Simulation summary

## Q³ α-cristobalite SiO2(101) surface (4.9 SiOH nm⁻²), band of the O-H stretch of weakly hydrogen-bonded OH bonded to Si (the higher in wavenumber of 2 such; 2 modes per cell) at the reacting site before the step O-SiMe3* + Al2Me6 → O-Al2Me5* + SiMe4 (earlier: SiMe3(NMe2) binds at O-H and loses NMe2 as HNMe2), 1.6 nm² cell
r2SCAN+rVV10 results
remark: such values missed their lab check in r2SCAN+rVV10
lowest harmonic frequency in the band: 3743 cm⁻¹
highest harmonic normal-mode frequency within the band: 3760 cm⁻¹